First-principles data

DFT (r2SCAN) gives Gd3N2S [P-3m1, #164] a G of 87 GPa and a Young's modulus of 214 GPa.
DFT (r2SCAN) gives Lu3Cu4Sn4 [Immm] a density ρ of 9.59 g cm⁻³, an energy above the convex hull of competing phases of 36 meV/atom, an energy of cohesion of 4.25 eV atom⁻¹ and a density of states at the Fermi energy of 0.20 per eV per atom.